DFT results

cadmium mercury zinc selenide (CdHgZnSe$_3$) (Pmm2) by r2SCAN meta-GGA => effective mass of electrons 0.06 m0
rubidium manganese tin sulfide (Rb$_2$MnSnS$_4$) (I$\bar{4}$2m) by r2SCAN meta-GGA => effective mass of electrons 0.58 m0
ThLiNTe (R$\bar{3}$m) by r2SCAN meta-GGA => effective mass of electrons 0.50 m0
magnesium beryllium zinc telluride (MgBeZn$_2$Te$_4$) (P3m1) by r2SCAN meta-GGA => effective mass of electrons 0.17 m0
HgZn2S3 (R3m) by mBJ => effective mass of electrons 0.25 m0
beryllium zinc telluride (BeZnTe$_2$) (P3m1) by r2SCAN meta-GGA => effective mass of electrons 0.36 m0
rubidium lead chloride (Rb$_2$PbCl$_6$) (P$\bar{3}$m1) by r2SCAN meta-GGA => effective mass of electrons 0.58 m0
Cs2NaLi3F6 (C2) by DFT-LDA => effective mass of electrons 0.52 m0
Al2SeSTe (Cc, no. 9) by r2SCAN meta-GGA (remark: doubtful) => effective mass of electrons 0.45 m0
rubidium magnesium phosphide (RbMgP) (P4/nmm) by SCAN+rVV10 => effective mass of electrons 0.28 m0
B$_3$NP$_2$ (Imm2) by AM05 => effective mass of electrons 0.38 m0
Rb3KH4 (Cmmm) by AM05 (remark: doubtful) => effective mass of electrons 0.50 m0